Simulation summary

hcp Ru (11-22)[1-100] symmetric tilt grain boundary containing Ag, Ru substitutional site, 2.3 Å off the boundary plane, 1 solute/0.95 nm²
functional: r2SCAN
remark: this method missed its lab check
segregation energy relative to a substitutional site in bulk Ru (negative = favorable segregation): -0.16 eV

S-segregated Ru(0001)/TiN(001) coincidence interface, solute coverage 1 atom per 1.01 nm², 16:11 coincidence cell, 4.3° rotation, TiN strained 3.1% and -0.2%
functional: RPBE
remark: not checked against measurements; an idealized interface, with no sites tried inside the TiN
segregation energy at the most stable site, relative to a substitutional site in bulk Ru (negative = favorable segregation): -2.28 eV